{"compound": "Na2PtSe2", "space_group": "Cmc21", "system": "dysprosium incorporated on the sodium sublattice, site 4a at 0 0.06 0", "method": "r2SCAN with HSE06 band edges", "remark": "further charges may be stable", "unpaired electrons outside 4f shells (charge +2)": 0.00, "unpaired electrons outside 4f shells (charge +1)": 1, "unpaired electrons outside 4f shells (charge 0)": 0.00}
{"compound": "Ba2NdSbO6", "space_group": "R-3", "system": "magnesium incorporated on the neodymium sublattice", "method": "r2SCAN with HSE06 band edges", "unpaired electrons outside 4f shells (charge +1)": 0.00, "unpaired electrons outside 4f shells (charge 0)": 1, "unpaired electrons outside 4f shells (charge -1)": 0.00}
{"compound": "PbTi2O6", "space_group": "C2/m", "system": "terbium incorporated on the lead sublattice", "method": "r2SCAN with HSE06 band edges", "remark": "further charges may be stable", "unpaired electrons outside 4f shells (charge +2)": 1, "unpaired electrons outside 4f shells (charge -1)": 0.00}
{"compound": "CsAgO", "space_group": "I4/mmm", "system": "samarium incorporated on the silver sublattice", "method": "r2SCAN+rVV10 with HSE06 band edges", "remark": "further charges may be stable", "unpaired electrons outside 4f shells (charge +2)": 0.00, "unpaired electrons outside 4f shells (charge +1)": 1, "unpaired electrons outside 4f shells (charge 0)": 0.00}
{"compound": "Sr4Hf3SnO12", "space_group": "P-1", "system": "promethium incorporated on the strontium sublattice, site 2i at 0.01 0.52 0.25", "method": "r2SCAN with HSE06 band edges", "unpaired electrons outside 4f shells (charge +1)": 0.00, "unpaired electrons outside 4f shells (charge 0)": 1, "unpaired electrons outside 4f shells (charge -1)": 0.00}
{"compound": "CaAg2O4", "space_group": "I41/a", "system": "Nd on Ca's site", "method": "r2SCAN with HSE06 band edges", "remark": "further charges may be stable", "unpaired electrons outside 4f shells (charge +1)": 0.00, "unpaired electrons outside 4f shells (charge 0)": 1}
{"compound": "GaAlO3", "space_group": "R32", "system": "Pm on Ga's site", "method": "r2SCAN with HSE06 band edges", "remark": "further charges may be stable", "unpaired electrons outside 4f shells (charge +1)": 1, "unpaired electrons outside 4f shells (charge 0)": 0.00}
{"compound": "PrBO3 (praseodymium borate)", "space_group": "Pnma", "system": "thulium incorporated on the praseodymium sublattice", "method": "r2SCAN with HSE06 band edges", "unpaired electrons outside 4f shells (charge +1)": 1, "unpaired electrons outside 4f shells (charge 0)": 0.00}
{"compound": "BaSi7P10", "space_group": "P1", "system": "gadolinium incorporated on the barium sublattice", "method": "r2SCAN with HSE06 band edges", "unpaired electrons outside 4f shells (charge +1)": 0.00, "unpaired electrons outside 4f shells (charge 0)": 1}
{"compound": "CdI2-type nickel dioxide", "system": "gadolinium incorporated on the nickel sublattice", "method": "r2SCAN+rVV10 with HSE06 band edges", "unpaired electrons outside 4f shells (charge +2)": 3, "unpaired electrons outside 4f shells (charge +1)": 2, "unpaired electrons outside 4f shells (charge 0)": 1, "unpaired electrons outside 4f shells (charge -1)": 0.00}
{"compound": "MgScGaO4", "space_group": "Imma", "system": "praseodymium incorporated on the scandium sublattice", "method": "r2SCAN with HSE06 band edges", "unpaired electrons outside 4f shells (charge +1)": 1, "unpaired electrons outside 4f shells (charge 0)": 0.00}
{"compound": "NaPrO2", "space_group": "I41/amd", "system": "sodium antisite on the praseodymium site", "method": "r2SCAN with HSE06 band edges", "remark": "further charges may be stable", "unpaired electrons outside 4f shells (charge 0)": 0.00, "unpaired electrons outside 4f shells (charge -1)": 1, "unpaired electrons outside 4f shells (charge -2)": 0.00}
{"compound": "K3ErSi3O8(OH)2", "space_group": "Pnma", "system": "erbium antisite on the potassium site, site 4c at 0.13 0.25 0.08", "method": "r2SCAN with HSE06 band edges", "remark": "further charges may be stable", "unpaired electrons outside 4f shells (charge +2)": 0.00, "unpaired electrons outside 4f shells (charge +1)": 1, "unpaired electrons outside 4f shells (charge 0)": 0.00}
{"compound": "BaDy2PdO5", "space_group": "P4/mbm", "system": "dysprosium vacancy", "method": "r2SCAN with HSE06 band edges", "remark": "further charges may be stable", "unpaired electrons outside 4f shells (charge -1)": 0.00, "unpaired electrons outside 4f shells (charge -2)": 1, "unpaired electrons outside 4f shells (charge -3)": 0.00}
{"compound": "Li6NBr3", "space_group": "Ibca", "system": "Pm on Li's site, site 16f at 0.18 0.14 0.69", "method": "r2SCAN with HSE06 band edges", "unpaired electrons outside 4f shells (charge +2)": 0.00, "unpaired electrons outside 4f shells (charge +1)": 1, "unpaired electrons outside 4f shells (charge 0)": 2, "unpaired electrons outside 4f shells (charge -1)": 1}
{"compound": "WO3 (tungsten trioxide)", "space_group": "P21/c", "system": "gadolinium incorporated on the tungsten sublattice", "method": "r2SCAN with HSE06 band edges", "unpaired electrons outside 4f shells (charge -2)": 1, "unpaired electrons outside 4f shells (charge -3)": 0.00}